First-principles data

Al3FeSc2 (R-3m) by DFT (r2SCAN) → formation energy per atom -0.5 eV/atom
RbCu2(SO4)2(OH)·H2O (Cm) by hybrid DFT (HSE06) → largest unsigned sphere-projected magnetic moment among copper sites 0.78 Bohr magnetons
Sc4AlN3 (P63/mmc) by DFT (r2SCAN) → reflectance at a wavelength of 450 nm 29 %, reflectance at a wavelength of 550 nm 31 %, reflectance at a wavelength of 633 nm 37 %, reflectance at a wavelength of 650 nm 37 %
Pd12Te (P-1) by DFT (r2SCAN) → Pd 4d projected DOS at the Fermi level (states/eV per Pd atom) 1.06, Te 5s projected DOS at the Fermi level (states/eV per Te atom) 0.091, Te 5p projected DOS at the Fermi level (states/eV per Te atom) 0.43
IrRu5Tc2 (Amm2) by DFT (r2SCAN) → bare plasma frequency ω_pl 6.29 eV, Fermi velocity v_F (rms) 5.42 ×10⁵ m/s, ρ_0λ product 7.59 ×10⁻¹⁶ Ω m², min. plasma freq. 5.82 eV, maximum plasma frequency 6.52 eV, ρλ along the most favorable axis 6.86 ×10⁻¹⁶ Ω m²
NpPS4 (I4_1/acd) by DFT (r2SCAN) → mean atoms-in-molecules (AIM) basin volume for Np 21.3 Å3, mean atoms-in-molecules (AIM) basin volume for P 10.0 Å3, mean atoms-in-molecules (AIM) basin volume for S 28.5 Å3
Au2CuF8 (P2_1/c) by hybrid DFT (HSE06) → largest unsigned sphere-projected magnetic moment among copper sites 0.83 Bohr magnetons
VMn2Ge (P4/mmm) by DFT (r2SCAN) → net magnetization 0.99 T, degree of spin polarisation at the Fermi energy 6 %
SnCuY (P6_3mc) by DFT (r2SCAN) → unscreened Drude plasma energy 1.93 eV, minimum unscreened plasma energy over polarizations 1.28 eV, first (lowest) plasmon energy 13.65 eV, fraction of incident sunlight absorbed by an opaque specimen 50 %, luminous transmittance T_lum for a 10 nm thin film 18 %, width of the energy range where the principal components of Re ε differ in sign 0.05 eV
AuPt4Ba2Ge3 (P-4m2) by DFT (r2SCAN) → average Ba Bader charge 1.34 e, average Pt Bader charge -0.83 e, average Au Bader charge -0.36 e, average Ge Bader charge 0.34 e
Pt4La2GeSb3 (P-4m2) by DFT (r2SCAN) → interband part of Im ε(ω) at a photon energy of 0.5 eV 44, interband part of Im ε(ω) at a photon energy of 0.75 eV 27, interband part of Im ε(ω) at a photon energy of 1 eV 23, interband part of Im ε(ω) at a photon energy of 1.25 eV 18, interband part of Im ε(ω) at a photon energy of 1.5 eV 16, interband part of Im ε(ω) at a photon energy of 2 eV 16
V4AuZnC2 (P-6m2) by DFT (r2SCAN) → carbon 2p occupation number per atom 3.3, C 2p-band center vs. E_F (occupied states) -4.62 eV
ordered Ta0.5Nb0.5Fe2 (F-43m) by DFT (r2SCAN) → net magnetization 1.4 μ_B/atom
Pd6MnTi (P4/mmm) by DFT (r2SCAN) → d_NN(Pd–Pd) 2.73 Å, minimum Ti–Pd interatomic distance 2.73 Å, minimum Mn–Pd interatomic distance 2.75 Å
NbYSrBaO6 (P222) by DFT (r2SCAN) → energy above the hull (EAH) 14 meV per atom, energy of cohesion 6.52 eV/atom, mass per unit volume 5.70 g cm⁻³
InIr2Y2 (Immm) by DFT (r2SCAN) → Fermi-level density of states 0.67 per eV per atom
AgMn2Cl8 (P-1) by hybrid DFT (HSE06) → largest unsigned sphere-projected magnetic moment among manganese sites 3.64 Bohr magnetons, largest unsigned sphere-projected magnetic moment among silver sites 0.39 Bohr magnetons, largest unsigned sphere-projected magnetic moment among chlorine sites 0.10 Bohr magnetons
Ga3Ir4Co (I4/mmm) by DFT (r2SCAN) → electric field gradient V_zz at Co 0.33 ×10²¹ V/m², η_Q(Co) 0.00, Co quadrupolar coupling magnitude 3.30 MHz, frequency of the uppermost Co NQR line 0.708 MHz
GaPtNi (C2/m) by DFT (r2SCAN) → DOS at E_F with SOC 0.40 per eV per atom
Fe2IrB (Cmcm) by DFT (r2SCAN) → CIELAB lightness L* 81, color coordinate a* -1, CIELAB yellow-blue coordinate b* 2, C* value in CIELAB color space 2
Na2MgMn2O6 (C2/m) by r²SCAN+U → magnetic Curie temperature 26 K, T_ord (mean field) 66 K, Curie–Weiss θ 66 K, spin-wave bandwidth 19 meV
Sn4Ni15Ti (P4/mmm) by DFT (r2SCAN) → interband part of Im ε(ω) at a photon energy of 0.5 eV 49, interband part of Im ε(ω) at a photon energy of 0.75 eV 69, interband part of Im ε(ω) at a photon energy of 1 eV 74, interband part of Im ε(ω) at a photon energy of 1.25 eV 68, interband part of Im ε(ω) at a photon energy of 1.5 eV 44, interband part of Im ε(ω) at a photon energy of 2 eV 22
GaRh5Y2B2 (P4/mbm) by DFT (r2SCAN) → worst-axis ρ_0λ 35.8 ×10⁻¹⁶ Ω m²
NbKBr6 (F-43m) by r²SCAN+rVV10 → mean atoms-in-molecules (AIM) basin volume for K 23.3 Å3, mean atoms-in-molecules (AIM) basin volume for Nb 12.0 Å3, mean atoms-in-molecules (AIM) basin volume for Br 37.3 Å3